Computed values

isolated Ir adatom on Ta(110)
functional: r²SCAN+rVV10
shortest interatomic distance to Ta at the top of the lowest hopping barrier: 2.40 Å
adatom height at the transition state of the easiest hop, relative to the clean surface's outermost atom: 1.80 Å
Bader charge in the transition state (TS) of the easiest hop: -1.15 e
adatom local spin magnetic moment, magnitude, by Hirshfeld analysis at the saddle of the minimum-barrier hop: 0.00 μ_B

isolated F atom adsorbed on the bare Ta termination of θ-TaN(0001)
functional: rev-vdW-DF2
shortest interatomic distance to Ta at the top of the lowest hopping barrier: 2.16 Å
adatom height at the transition state of the easiest hop, relative to the clean surface's outermost atom: 1.58 Å
Bader charge in the transition state (TS) of the easiest hop: -0.76 e
adatom local spin magnetic moment, magnitude, by Hirshfeld analysis at the saddle of the minimum-barrier hop: 0.00 μ_B